Computed values

Q: What does HSE06, of the electrons alone, at long wavelengths give for AgTi6Nb3O20 (C2)?
A: The refr. index is 2.266 and the birefringence is 0.130.